Relaxed structures from a DFT study of AlH(CH3)2 adsorbed on Al/Sc-terminated Al3Sc(111) precovered with 8.6 CH3 per nm²

They can include metastable forms and reference structures, such as a clean host or a free molecule. Learned potentials proposed many of the starting structures, and made any amorphous part.

A slab (Al49C12H37Sc16), relaxed in rev-vdW-DF2 with the first 32 atoms held:
114
Lattice="11.5808 0 0 -5.7904 10.0292 0 0 0 27.5" pbc="T T F"
Sc 0 0 6
Al 2.895 0 6
Sc 5.79 0 6
Al 8.686 0 6
Al -1.448 2.507 6
Al 1.448 2.507 6
Al 4.343 2.507 6
Al 7.238 2.507 6
Sc -2.895 5.015 6
Al 0 5.015 6
Sc 2.895 5.015 6
Al 5.79 5.015 6
Al -4.343 7.522 6
Al -1.448 7.522 6
Al 1.448 7.522 6
Al 4.343 7.522 6
Al 1.448 0.836 8.364
Al 4.343 0.836 8.364
Al 7.238 0.836 8.364
Al 10.133 0.836 8.364
Sc 0 3.343 8.364
Al 2.895 3.343 8.364
Sc 5.79 3.343 8.364
Al 8.686 3.343 8.364
Al -1.448 5.85 8.364
Al 1.448 5.85 8.364
Al 4.343 5.85 8.364
Al 7.238 5.85 8.364
Sc -2.895 8.358 8.364
Al 0 8.358 8.364
Sc 2.895 8.358 8.364
Al 5.79 8.358 8.364
Al -1.427 9.221 10.642
Sc 2.917 1.676 10.746
Al 5.801 1.682 10.705
Sc 8.739 1.684 10.688
Al -1.456 4.202 10.734
Al 4.325 4.169 10.707
Al 7.261 4.202 10.748
Al 2.905 6.693 10.734
Al -4.387 9.173 10.735
Al 1.435 9.219 10.746
Al 0.048 1.667 10.761
Al 1.462 4.199 10.751
Al -2.885 6.69 10.778
Sc 0 6.711 10.795
Sc 5.768 6.655 10.809
Al 4.341 9.223 10.767
Al -2.852 9.893 12.847
Al 7.199 2.447 12.858
Al -1.44 2.654 13.031
Sc 5.737 0.062 13.099
Al 8.723 0.078 13.124
Al 1.474 2.41 13.135
Al 0.131 4.985 13.051
Sc 2.889 5.027 13.134
Al -1.571 7.517 13.129
Al 4.195 7.467 13.051
Al 7.154 7.605 13.109
Al 1.378 7.726 13.078
Sc 11.56 0.015 13.217
Al 5.845 4.847 13.174
Sc -2.878 5.037 13.21
Al 4.338 2.514 13.253
C 9.492 3.279 14.943
C 1.103 4.927 14.946
C 3.766 6.634 14.952
C 0.802 8.484 14.974
C 9.559 0.11 15.052
C 4.774 1.506 15.074
C 1.215 1.644 15.054
C -1.885 6.741 15.06
C -4.776 8.277 15.052
H 2.007 4.32 15.176
C 6.54 4.788 15.169
H 3.788 5.561 15.235
H -0.093 9.107 15.174
H 0.924 0.624 15.347
H 5.81 1.174 15.285
H 8.569 2.824 15.331
H -2.045 4.313 15.328
H 10.517 0.57 15.35
H 6.259 3.755 15.426
H 0.307 4.346 15.438
H -2.83 6.285 15.395
H 5.914 8.837 15.384
H 4.075 0.76 15.483
H 8.817 0.758 15.546
H 2.238 1.736 15.451
H -1.264 2.796 15.491
H 7.572 4.949 15.511
H 1.196 5.859 15.516
H -1.062 6.201 15.544
H 4.656 7.036 15.46
H 2.903 7.077 15.466
H 0.544 7.565 15.518
H -1.929 7.735 15.536
H -3.894 8.777 15.478
H 1.631 8.953 15.518
H 3.712 9.161 15.548
H 6.706 7.321 15.587
H 0.589 2.316 15.658
H 4.664 2.395 15.722
H 5.895 5.525 15.668
H 7.002 1.985 17.385
H 4.466 4.083 17.398
Al 6.02 4.382 17.716
H 8.281 3.109 17.909
C 7.218 2.848 18.035
H 5.861 6.972 18.036
H 7.557 6.438 18.124
C 6.522 6.165 18.391
H 7.1 2.494 19.074
H 6.471 6.177 19.494

A slab (Al49C12H37Sc16), relaxed in rev-vdW-DF2 with the first 32 atoms held:
114
Lattice="11.5808 0 0 -5.7904 10.0292 0 0 0 27.5" pbc="T T F"
Sc 0 0 6
Al 2.895 0 6
Sc 5.79 0 6
Al 8.686 0 6
Al -1.448 2.507 6
Al 1.448 2.507 6
Al 4.343 2.507 6
Al 7.238 2.507 6
Sc -2.895 5.015 6
Al 0 5.015 6
Sc 2.895 5.015 6
Al 5.79 5.015 6
Al -4.343 7.522 6
Al -1.448 7.522 6
Al 1.448 7.522 6
Al 4.343 7.522 6
Al 1.448 0.836 8.364
Al 4.343 0.836 8.364
Al 7.238 0.836 8.364
Al 10.133 0.836 8.364
Sc 0 3.343 8.364
Al 2.895 3.343 8.364
Sc 5.79 3.343 8.364
Al 8.686 3.343 8.364
Al -1.448 5.85 8.364
Al 1.448 5.85 8.364
Al 4.343 5.85 8.364
Al 7.238 5.85 8.364
Sc -2.895 8.358 8.364
Al 0 8.358 8.364
Sc 2.895 8.358 8.364
Al 5.79 8.358 8.364
Al 0.039 1.635 10.676
Al 5.829 1.637 10.677
Sc 2.93 1.681 10.728
Sc 8.719 1.681 10.726
Al -1.446 4.165 10.748
Al 4.34 4.167 10.748
Al -2.88 6.648 10.735
Al 2.911 6.648 10.74
Al -4.36 9.186 10.738
Al -1.475 9.209 10.743
Al 1.43 9.188 10.737
Al 4.316 9.208 10.743
Al 1.456 4.187 10.764
Al 7.249 4.186 10.756
Sc -0.002 6.698 10.769
Sc 5.788 6.697 10.773
Al 1.327 2.398 12.96
Al 7.118 2.402 12.957
Al -1.578 7.427 13.038
Al 4.212 7.427 13.049
Sc 5.736 0 13.121
Al 2.943 0.06 13.099
Al 8.735 0.064 13.101
Al -1.397 2.626 13.079
Al 4.393 2.629 13.091
Al 0.115 5.009 13.07
Al 5.907 5.001 13.064
Al -4.385 7.669 13.059
Al 1.404 7.675 13.056
Sc 5.735 10.028 13.121
Sc 2.892 4.99 13.199
Sc 8.686 4.991 13.186
C 0.917 8.521 14.948
C 3.929 0.162 14.968
C 9.728 0.171 14.969
C 3.77 3.244 15.003
C 9.582 3.253 14.99
C 0.908 5.006 14.999
C 6.693 4.981 15.044
C -1.922 6.661 14.962
C 3.872 6.671 14.975
C -4.866 8.502 14.956
H 4.877 0.7 15.182
H 10.668 0.728 15.173
H -4.887 9.596 15.162
H 0.919 9.614 15.164
H 7.599 4.41 15.292
H 1.831 4.483 15.286
H -2.825 6.102 15.254
H 2.977 6.101 15.267
H 8.702 2.74 15.402
H 2.867 2.751 15.394
H -2.002 4.284 15.371
H 3.787 4.266 15.41
H 5.842 4.377 15.394
H 3.173 0.791 15.459
H 8.963 0.783 15.468
H -1.122 2.811 15.493
H 4.622 2.764 15.514
H 0.146 4.371 15.473
H 0.903 5.969 15.528
H -1.077 6.2 15.483
H 4.716 6.223 15.51
H -2.099 7.617 15.472
H 3.68 7.627 15.48
H 0.073 8.084 15.497
H 5.878 8.053 15.507
H -3.949 8.2 15.483
H 1.827 8.195 15.472
H 4.001 9.272 15.548
H 6.7 5.953 15.555
H -1.819 9.265 15.551
H 6.677 1.982 16.324
C 6.739 2.267 17.391
Al 6.628 4.229 17.649
H 7.689 1.858 17.773
H -2.422 4.85 17.772
H 5.918 1.738 17.904
H 5.181 4.893 17.852
H -3.421 6.313 17.97
C 8.224 5.239 18.207
H 8.336 5.167 19.304

A slab (Al49C12H37Sc16), relaxed in rev-vdW-DF2 with the first 32 atoms held:
114
Lattice="11.5808 0 0 -5.7904 10.0292 0 0 0 27.5" pbc="T T F"
Sc 0 0 6
Al 2.895 0 6
Sc 5.79 0 6
Al 8.686 0 6
Al -1.448 2.507 6
Al 1.448 2.507 6
Al 4.343 2.507 6
Al 7.238 2.507 6
Sc -2.895 5.015 6
Al 0 5.015 6
Sc 2.895 5.015 6
Al 5.79 5.015 6
Al -4.343 7.522 6
Al -1.448 7.522 6
Al 1.448 7.522 6
Al 4.343 7.522 6
Al 1.448 0.836 8.364
Al 4.343 0.836 8.364
Al 7.238 0.836 8.364
Al 10.133 0.836 8.364
Sc 0 3.343 8.364
Al 2.895 3.343 8.364
Sc 5.79 3.343 8.364
Al 8.686 3.343 8.364
Al -1.448 5.85 8.364
Al 1.448 5.85 8.364
Al 4.343 5.85 8.364
Al 7.238 5.85 8.364
Sc -2.895 8.358 8.364
Al 0 8.358 8.364
Sc 2.895 8.358 8.364
Al 5.79 8.358 8.364
Al 0.021 1.657 10.73
Sc 2.869 1.682 10.69
Al 5.791 1.704 10.749
Al 1.426 4.203 10.75
Al 4.305 4.173 10.684
Al 2.899 6.685 10.705
Al -4.356 9.18 10.73
Al -1.438 9.236 10.671
Al 1.424 9.203 10.714
Al 4.348 9.219 10.721
Sc 8.694 1.679 10.783
Al -1.488 4.185 10.765
Al 7.237 4.21 10.767
Al -2.882 6.679 10.771
Sc -0.011 6.707 10.788
Sc 5.775 6.674 10.783
Al -2.777 9.984 12.921
Al 4.278 2.623 12.997
Al 4.221 7.435 13.022
Al 1.399 7.709 13.046
Al 3.047 9.99 13.04
Sc 5.795 0.042 13.104
Al 7.157 2.428 13.069
Al -1.402 2.634 13.115
Al 5.859 4.921 13.13
Al 0.11 4.998 13.064
Sc 2.877 5.053 13.083
Al -1.568 7.515 13.135
Al -4.391 7.631 13.063
Sc -5.766 10.001 13.134
Al 1.5 2.415 13.24
Sc -2.898 5.024 13.246
C 6.53 1.648 14.936
C 1.078 4.987 14.937
C 3.817 6.558 14.917
C -4.783 8.502 14.945
C 0.829 8.508 14.938
C 3.946 10.027 14.952
H 5.544 1.156 15.102
C 9.641 3.228 15.063
H 2.06 4.513 15.137
C 6.675 5.095 15.063
C -1.853 6.737 15.067
H -4.702 9.582 15.146
H 10.701 0.466 15.221
H 3.817 5.472 15.152
H -0.079 9.101 15.182
H 2.472 1.172 15.287
C 1.591 1.847 15.285
H 6.36 2.621 15.419
H -1.951 4.279 15.395
H 7.569 4.55 15.407
H -2.77 6.237 15.414
H 4.73 6.886 15.428
H -3.861 8.134 15.418
H 9.023 0.659 15.462
H 8.778 2.731 15.525
H 0.381 4.32 15.465
H 1.089 5.931 15.492
H 6.698 6.088 15.526
H -1.005 6.217 15.527
H 2.973 7.003 15.463
H 0.608 7.572 15.465
H 1.661 8.979 15.479
H 3.917 9.062 15.476
H 7.256 1.112 15.563
H -1.045 2.823 15.567
H 5.852 4.552 15.559
H -1.906 7.728 15.554
H 5.964 8.139 15.56
H 0.731 1.357 15.763
H 1.79 2.774 15.836
H 4.238 3.318 16.526
H 3.892 0.038 16.703
Al 3.017 1.222 17.38
C 3.899 2.983 17.522
H 3.234 3.765 17.925
H -4.846 9.87 18.091
H 4.794 2.95 18.165
C 1.491 0.702 18.508
H 0.77 1.526 18.638
H 1.824 0.408 19.517

A slab (Al49C12H37Sc16), relaxed in rev-vdW-DF2 with the first 32 atoms held:
114
Lattice="11.5808 0 0 -5.7904 10.0292 0 0 0 27.5" pbc="T T F"
Sc 0 0 6
Al 2.895 0 6
Sc 5.79 0 6
Al 8.686 0 6
Al -1.448 2.507 6
Al 1.448 2.507 6
Al 4.343 2.507 6
Al 7.238 2.507 6
Sc -2.895 5.015 6
Al 0 5.015 6
Sc 2.895 5.015 6
Al 5.79 5.015 6
Al -4.343 7.522 6
Al -1.448 7.522 6
Al 1.448 7.522 6
Al 4.343 7.522 6
Al 1.448 0.836 8.364
Al 4.343 0.836 8.364
Al 7.238 0.836 8.364
Al 10.133 0.836 8.364
Sc 0 3.343 8.364
Al 2.895 3.343 8.364
Sc 5.79 3.343 8.364
Al 8.686 3.343 8.364
Al -1.448 5.85 8.364
Al 1.448 5.85 8.364
Al 4.343 5.85 8.364
Al 7.238 5.85 8.364
Sc -2.895 8.358 8.364
Al 0 8.358 8.364
Sc 2.895 8.358 8.364
Al 5.79 8.358 8.364
Al 0.04 1.635 10.676
Al 5.829 1.637 10.677
Sc 2.93 1.681 10.728
Sc 8.72 1.681 10.726
Al -1.446 4.165 10.747
Al 4.34 4.166 10.748
Al -2.88 6.648 10.735
Al 2.911 6.648 10.74
Al -4.36 9.186 10.738
Al -1.474 9.209 10.743
Al 1.43 9.188 10.737
Al 4.316 9.208 10.743
Al 1.457 4.186 10.764
Al 7.249 4.186 10.755
Sc -0.002 6.698 10.769
Sc 5.788 6.697 10.773
Al 1.327 2.398 12.96
Al 7.118 2.402 12.957
Al -1.578 7.428 13.038
Al 4.212 7.427 13.049
Sc 5.736 0 13.121
Al 2.943 0.06 13.099
Al 8.735 0.064 13.101
Al -1.396 2.626 13.079
Al 4.393 2.629 13.091
Al 0.116 5.009 13.069
Al 5.907 5.001 13.063
Al -4.385 7.669 13.059
Al 1.405 7.675 13.056
Sc 5.735 10.028 13.121
Sc 2.892 4.989 13.198
Sc 8.686 4.991 13.186
C 0.917 8.521 14.947
C 3.93 0.162 14.968
C 9.728 0.171 14.969
C 3.77 3.244 15.003
C 9.583 3.254 14.99
C 0.91 5.006 14.998
C 6.694 4.981 15.042
C -1.921 6.662 14.961
C 3.873 6.67 14.975
C -4.866 8.502 14.955
H 4.877 0.701 15.181
H 10.668 0.727 15.173
H -4.887 9.596 15.162
H 0.92 9.613 15.164
H 7.6 4.412 15.29
H 1.831 4.482 15.286
H -2.822 6.101 15.253
H 2.977 6.1 15.267
H 8.704 2.742 15.403
H 2.868 2.75 15.394
H -1.999 4.285 15.37
H 3.787 4.266 15.41
H 5.844 4.376 15.392
H 3.173 0.791 15.459
H 8.964 0.785 15.468
H -1.12 2.812 15.492
H 4.622 2.764 15.514
H 0.146 4.373 15.473
H 0.905 5.97 15.527
H -1.075 6.203 15.482
H 4.716 6.223 15.509
H -2.101 7.618 15.472
H 3.681 7.627 15.48
H 0.073 8.083 15.497
H 5.878 8.053 15.507
H -3.949 8.2 15.482
H 1.828 8.194 15.472
H 4 9.272 15.548
H 6.7 5.953 15.553
H -1.817 9.265 15.551
H 6.679 1.988 16.331
C 6.744 2.278 17.395
Al 6.629 4.241 17.645
H 7.698 1.875 17.775
H -2.423 4.872 17.766
H 5.928 1.75 17.915
H 5.18 4.902 17.85
H -3.427 6.332 17.955
C 8.222 5.26 18.199
H 8.332 5.194 19.296

A slab (Al49C12H37Sc16), relaxed in rev-vdW-DF2 with the first 32 atoms held:
114
Lattice="11.5808 0 0 -5.7904 10.0292 0 0 0 27.5" pbc="T T F"
Sc 0 0 6
Al 2.895 0 6
Sc 5.79 0 6
Al 8.686 0 6
Al -1.448 2.507 6
Al 1.448 2.507 6
Al 4.343 2.507 6
Al 7.238 2.507 6
Sc -2.895 5.015 6
Al 0 5.015 6
Sc 2.895 5.015 6
Al 5.79 5.015 6
Al -4.343 7.522 6
Al -1.448 7.522 6
Al 1.448 7.522 6
Al 4.343 7.522 6
Al 1.448 0.836 8.364
Al 4.343 0.836 8.364
Al 7.238 0.836 8.364
Al 10.133 0.836 8.364
Sc 0 3.343 8.364
Al 2.895 3.343 8.364
Sc 5.79 3.343 8.364
Al 8.686 3.343 8.364
Al -1.448 5.85 8.364
Al 1.448 5.85 8.364
Al 4.343 5.85 8.364
Al 7.238 5.85 8.364
Sc -2.895 8.358 8.364
Al 0 8.358 8.364
Sc 2.895 8.358 8.364
Al 5.79 8.358 8.364
Al 5.777 1.645 10.715
Al -0.006 1.661 10.702
Sc 8.688 1.661 10.746
Al -1.447 4.197 10.705
Al 1.481 4.194 10.721
Al 4.341 4.203 10.749
Al 7.244 4.178 10.709
Al -2.95 6.678 10.707
Sc 5.754 6.689 10.732
Al 1.429 9.206 10.741
Al 4.389 9.195 10.669
Sc 2.897 1.683 10.751
Sc -0.049 6.699 10.809
Al 2.854 6.684 10.776
Al -4.334 9.189 10.754
Al -1.441 9.182 10.759
Al -1.358 2.431 12.99
Al 4.462 2.396 13.027
Al 7.28 2.643 12.984
Al 1.483 2.66 13.006
Al -0.143 4.971 13.018
Al 2.809 9.949 13.034
Sc 0.022 0.045 13.07
Al 5.697 5.009 13.057
Sc 8.667 5.009 13.077
Al 1.456 7.45 13.12
Al 7.222 7.498 13.084
Al 4.378 7.671 13.118
Al -2.997 10.027 13.062
Sc 5.807 0.007 13.152
Sc 2.888 5.024 13.179
Al -1.574 7.648 13.253
H 4.38 7.121 14.793
C 1.907 0.205 14.936
C 7.655 0.179 14.904
C 4.811 1.473 14.925
C 10.456 1.536 14.85
C 1.873 3.469 14.93
C 7.719 3.563 14.865
C -1.069 4.88 14.903
H 10.541 0.435 14.999
C 4.863 4.744 14.956
H 0.822 0.242 15.145
H 7.614 4.654 15.053
C 1.852 6.919 15.078
H 4.662 0.408 15.17
H 1.626 4.503 15.21
H -1.997 5.402 15.201
C -1.18 8.095 15.246
H 9.492 1.714 15.337
H 3.887 5.103 15.312
H 0.993 9.656 15.284
H 2.289 1.094 15.45
H 7.616 1.173 15.36
H 3.949 1.933 15.42
H 1.04 2.914 15.382
H 6.831 3.181 15.381
H 4.976 3.738 15.366
H -1.093 3.89 15.37
H -0.291 5.444 15.434
H 2.53 6.11 15.38
H 2.702 9.686 15.39
H 5.691 1.802 15.491
H -0.37 1.983 15.511
H 2.761 3.187 15.507
H 8.579 3.227 15.453
H 5.568 5.387 15.502
H 2.327 7.802 15.524
H -3.544 9.362 15.507
H 0.913 6.744 15.617
Al 5.617 8.011 15.577
H -0.238 8.553 15.57
H -1.991 8.682 15.687
H -1.199 7.129 15.765
H 7.821 6.489 15.993
C 7.047 7.013 16.566
H 3.829 9.594 16.919
C 4.782 9.068 17.052
H -4.019 7.766 17.19
H 6.585 6.295 17.266
H 5.512 9.805 17.43
H 4.636 8.329 17.861

A slab (Al48C10H30Sc16), relaxed in rev-vdW-DF2 with the first 32 atoms held:
104
Lattice="11.5808 0 0 -5.7904 10.0292 0 0 0 27.5" pbc="T T F"
Sc 0 0 6
Al 2.895 0 6
Sc 5.79 0 6
Al 8.686 0 6
Al -1.448 2.507 6
Al 1.448 2.507 6
Al 4.343 2.507 6
Al 7.238 2.507 6
Sc -2.895 5.015 6
Al 0 5.015 6
Sc 2.895 5.015 6
Al 5.79 5.015 6
Al -4.343 7.522 6
Al -1.448 7.522 6
Al 1.448 7.522 6
Al 4.343 7.522 6
Al 1.448 0.836 8.364
Al 4.343 0.836 8.364
Al 7.238 0.836 8.364
Al 10.133 0.836 8.364
Sc 0 3.343 8.364
Al 2.895 3.343 8.364
Sc 5.79 3.343 8.364
Al 8.686 3.343 8.364
Al -1.448 5.85 8.364
Al 1.448 5.85 8.364
Al 4.343 5.85 8.364
Al 7.238 5.85 8.364
Sc -2.895 8.358 8.364
Al 0 8.358 8.364
Sc 2.895 8.358 8.364
Al 5.79 8.358 8.364
Al 0.02 1.664 10.749
Sc 2.872 1.675 10.668
Al 5.788 1.698 10.741
Al 1.43 4.211 10.739
Al 4.302 4.172 10.686
Al 2.907 6.688 10.717
Al -4.357 9.182 10.746
Al -1.434 9.229 10.662
Al 1.431 9.197 10.714
Al 4.365 9.229 10.745
Sc 8.685 1.675 10.779
Al -1.494 4.186 10.754
Al 7.23 4.207 10.763
Al -2.885 6.678 10.768
Sc -0.011 6.706 10.787
Sc 5.777 6.67 10.793
Al -2.756 9.99 12.916
Al 4.256 2.607 12.984
Al 4.236 7.451 13.045
Al 1.405 7.696 13.043
Sc 5.788 0.022 13.084
Al 1.473 2.439 13.104
Al 7.134 2.412 13.059
Al -1.448 2.644 13.089
Al 5.84 4.907 13.132
Al 0.112 4.994 13.06
Sc 2.874 5.05 13.104
Al -1.571 7.501 13.122
Al -4.385 7.648 13.075
Al 3.045 9.993 13.062
Sc 0.057 0.022 13.194
Sc 8.665 5.021 13.239
C 6.484 1.588 14.919
C 1.115 4.957 14.939
C 3.852 6.605 14.95
C 0.796 8.452 14.934
C 9.626 0.036 14.999
H 5.475 1.127 15.041
C 1.351 1.668 15.032
C 9.615 3.235 15.042
C -4.709 8.439 15.002
H 2.025 4.35 15.138
C 6.599 4.945 15.088
C -1.915 6.724 15.053
H -0.111 9.058 15.144
H 3.842 5.521 15.192
H 10.59 0.502 15.266
H 2.396 1.479 15.334
H 0.793 0.787 15.379
H 6.337 2.549 15.427
H -1.967 4.283 15.385
H 7.525 4.448 15.413
H -2.822 6.178 15.365
H 0.547 7.513 15.442
H 5.931 8.843 15.404
H -3.879 9.055 15.375
H 8.922 0.703 15.511
H 7.182 1.012 15.541
H 8.75 2.739 15.501
H -1.076 2.814 15.538
H 5.799 4.315 15.512
H 0.334 4.387 15.463
H 1.232 5.894 15.496
H -1.062 6.241 15.547
H 4.768 6.951 15.45
H 3.007 7.06 15.485
H 6.969 7.481 15.529
H -2.048 7.707 15.535
H 1.618 8.912 15.498
H 3.793 9.096 15.514
H 6.535 5.891 15.634
H 0.971 2.49 15.657
